DFT results

barium manganese antimonide BaMn2Sb2 in I4/mmm, tetragonal, (101)-oriented surface, 8.4 Å thick film by DFT (PBEsol) (remark: not the ground state) => workfunction 3.18 eV
tantalum manganese germanide TaMnGe4 in C2/m, monoclinic, (100)-oriented surface, 4.1 Å thick film by DFT (PBEsol) => workfunction 4.51 eV
ordered Hf0.5Zr0.5Se0.5S0.5Te, nanosheet by DFT (PBE) => workfunction 4.97 eV
hafnium zirconium nitride Hf5ZrN6 in P-62m, hexagonal, (10-10)-oriented surface, 4.7 Å thick film by DFT (PBE) => workfunction 3.80 eV